{"compound": "gas-phase dissociative electron attachment e⁻ + CF2=CFCH=CH2 → CH2CCFCF2 + H⁻", "system": "parent molecule: 1,1,2-trifluoro-1,3-butadiene", "method": "CCSD(T)//ωB97X-D3(BJ)", "remark": "not checked against measurements", "thermodynamic threshold (T = 0 K) [eV]": 3.82}
{"compound": "gas-phase dissociative electron attachment e⁻ + Ti(tBu)Cl3 → Ti(tBu)Cl2⁻ (rearranged) + Cl", "method": "ωB97M-V//ωB97X-D3(BJ)", "remark": "not checked against measurements", "thermodynamic threshold (T = 0 K) [eV]": 2.61}
{"compound": "the gas-phase dissociative electron attachment e⁻ + TaCl3I → TaCl3⁻ + I", "method": "PBE0-D3(BJ)//ωB97X-D3(BJ)", "remark": "not checked against measurements; a ground state's spin is unsure", "thermodynamic threshold (T = 0 K) [eV]": 1.61}
{"compound": "ZrCl4⁻ formation by DEA to ZrCl4(py) with loss of pyridine in the gas phase", "system": "py: pyridine", "method": "B2GP-PLYP-D3(BJ)//ωB97X-D3(BJ)", "remark": "not checked against measurements", "thermodynamic threshold (T = 0 K) [eV]": -0.45}